{"formula": "Al(iPr-amd) adsorbed on Cu(111)", "case": "iPr-amd: N,N'-diisopropylacetamidinate", "xc": "rev-vdW-DF2", "closest Al(ads)–Cu(surf) contact [angstrom]": 2.44, "d(Al–C) in the adsorbate [angstrom]": 2.36, "d_max(C-C) within the adsorbate [angstrom]": 1.53, "d(Al–N) in the adsorbate [angstrom]": 1.94, "longest intra-adsorbate C-N bond length [angstrom]": 1.46}
{"formula": "Al(iPr-amd) adsorbed on Al-terminated θ-CuAl2(001)", "case": "iPr-amd: N,N'-diisopropylacetamidinate", "xc": "rev-vdW-DF2", "closest Al(ads)–Cu(surf) contact [angstrom]": 2.57, "nearest-neighbour distance from adsorbate Al to surface Al [angstrom]": 2.68, "closest C(ads)–Al(surf) contact [angstrom]": 2.22, "closest N(ads)–Al(surf) contact [angstrom]": 1.92, "d_max(C-C) within the adsorbate [angstrom]": 1.53, "longest intra-adsorbate Al-N bond length [angstrom]": 2.06}